Computed values

Formula & Space group & Case & Functional & Result & expt. \\
\hline
RuCa2SbO6 & C2/m, #12 & - & MACE-MPA-0 (machine-learned potential) & lowest optical phonon at the zone centre (negative if imaginary) 81.28 cm⁻¹ & - \\
PbFCl-type LaSF & - & +1% biaxial strain in the (001) plane & PBEsol & lowest optical phonon at the zone centre (negative if imaginary) 89.33 cm⁻¹; mean electronic relative permittivity 5.778; long-wavelength refractive index (mean over directions) 2.404 & unstrained LaSF (tetragonal, PbFCl type, P4/nmm): refractive index 2.06 (least principal value, immersion) \\
KVTe$_2$O$_8$ & No. 12 & - & SevenNet-l3i5 (machine-learned potential) & lowest optical phonon at the zone centre (negative if imaginary) 38.75 cm⁻¹ & - \\
Sc$_4$C$_3$P & No. 166 & - & PET-OMat-S (machine-learned potential) & lowest optical phonon at the zone centre (negative if imaginary) 115.4 cm⁻¹ & - \\
FePt$_2$Ni & No. 139 & - & EAM (force field) & lowest optical phonon at the zone centre (negative if imaginary) 90.93 cm⁻¹ & - \\
Ba$_2$CoZnSe$_6$ & No. 225 & - & MACE-MPA-0 (machine-learned potential) & lowest optical phonon at the zone centre (negative if imaginary) -57.76 cm⁻¹ & - \\
VRu2MoN4 & P3m1 & - & MACE-MPA-0 (machine-learned potential) & lowest optical phonon at the zone centre (negative if imaginary) 51.21 cm⁻¹ & - \\
CoB$_2$PbO$_6$ & No. 148 & - & PET-OMat-S (machine-learned potential) & lowest optical phonon at the zone centre (negative if imaginary) 149.0 cm⁻¹ & - \\